We ran DFT (r2SCAN) on a Ga atom (neighbours O at 1.84, 1.85 and 1.85 Å; nearest metal Ga at 3.14 Å; 1.63 Å from the defect) with the most spin in its sphere at an O vacancy (charge +1; the missing O was bonded to 1 In and 2 Ga; nearest metals Ga at 1.6 Å, In at 1.8 Å, Ga at 2.6 Å, Ga at 3.3 Å and In at 3.4 Å) in amorphous In-Ga mixed oxide with a molar In-to-Ga ratio of 1:2 (remark: not checked against measurements; a learned potential made the glass; this method's Ga and In couplings were 30 to 70% too small in two measured radicals; the isotropic part lacks core polarization; this form is never the stable one in HSE06) and found that its isotropic ⁶⁹Ga hyperfine coupling is 1440 MHz, its principal ⁶⁹Ga hyperfine value (smallest in size) is 1375 MHz, its principal ⁶⁹Ga hyperfine value (middle in size) is 1376 MHz and its principal ⁶⁹Ga hyperfine value (largest in size) is 1569 MHz.

We ran binary-encounter-Bethe (BEB) theory on G0W0 levels//ωB97X-D3(BJ) on gaseous LiMe (name: methyllithium) (remark: this method missed its lab check) and found that its peak total electron-impact ionization cross section is 6.72 Å².

We ran HSE06 on r2SCAN geometries on an In atom (bonded to 6 O; 2.04 Å from the defect) at an O vacancy (charge +2; the missing O was bonded to 1 In, 2 Ga and 1 Zn; nearest metals In at 2.0 Å, Ga at 2.3 Å, Zn at 2.4 Å, Ga at 2.4 Å and In at 2.7 Å) in amorphous In-Ga-Zn oxide (In:Ga:Zn = 1:3:2) (remark: such values missed their lab check, which had only other elements; a learned potential made the glass; includes a lasting rearrangement of the glass) and found that its quadrupole coupling C_Q of ¹¹⁵In is 265 MHz.

When a surface W atom (bonded to 10 W, and to Cl and W of the adsorbate; 0.1 Å above the adsorbate-free surface's top heavy atom; one of 4 alike) beside reacted WCl6 (split into Cl4W (on W) and 2 × Cl (on W)) on bare W(110) (coverage 0.88 per nm²) is calculated with PBEsol ΔSCF on r2SCAN+rVV10 geometries (remark: its lab check passed, but had no case like this; other products may be lower), the core-level W 4f7/2 binding energy (from the Fermi level, calibrated to one measured line) is 31.38 eV and the core-level W 4f7/2 binding-energy shift (relative to the substrate's own line) is -0.01 eV.

When the Al_{Ga}–Mg_{Ga} center in wurtzite GaN (charge -1, atom: N with 1 Al at 1.85 Å, 2 Ga at 1.91 to 1.92 Å and 1 Mg at 2.04 Å, 1.9 Å from the defect) is calculated with r2SCAN ΔSCF (remark: such values missed their lab check), the core-level N 1s binding-energy shift (relative to the perfect crystal) is -1.12 eV, the initial-state part of the N 1s shift (relative to the perfect crystal) is -1.38 eV and the final-state (screening) part of the N 1s shift (relative to the perfect crystal) is 0.26 eV.

We ran B2GP-PLYP-D3(BJ)//ωB97X-D3(BJ) on the gas-phase ion-pair formation e⁻ + FeCpEt(CO)2 → FeCp(CO)2⁻ + C2H5⁺ + e⁻ (remark: not checked against measurements; the double hybrid and the other functionals disagree) and found that its thermochemical threshold energy at 0 K is 7.38 eV.

When the aqueous cleavage of the Al-N bond of Al(OH)2(H2O)-NHAl(OH)2(H2O) (a cluster model of AlN) by H2O2 (keeping its O-O bond) (3 further explicit waters, etchant at 1 mol/L, a path on which the metal first binds the new group) is calculated with DLPNO-CCSD(T)/CBS//B3LYP-D4 plus ωB97M-V/SMD solvation (remark: this method missed its lab check; includes the metal's uptake of water; the metal may hold too few waters; forms with a further bridge, which can be much lower, were left out), the Gibbs energy of the reactant complex relative to the separated reactants (25 °C) is -5.8 kJ/mol, the Gibbs energy of the first transition state relative to the separated reactants (Al-O forms and 2 H transfers, 25 °C) is 48.2 kJ/mol, the Gibbs energy of the intermediate relative to the separated reactants (with the bond whole and a new group other than water on the metal, 25 °C) is 5.5 kJ/mol, the Gibbs energy of the second transition state relative to the separated reactants (Al-N breaks and H transfer, 25 °C) is 62.1 kJ/mol and the Gibbs energy of the product complex relative to the separated reactants (25 °C) is -39.3 kJ/mol.

We ran G0W0@ωB97X-D3(BJ)//ωB97X-D3(BJ) on gaseous PFBr2 (name: dibromofluorophosphine) and found that its binding energy of occupied level 7 (counted from the highest, with levels of like energy grouped) is 16.8 eV, its binding energy of occupied level 8 (counted from the highest, with levels of like energy grouped) is 17.1 eV and its binding energy of occupied level 9 (counted from the highest, with levels of like energy grouped) is 17.2 eV.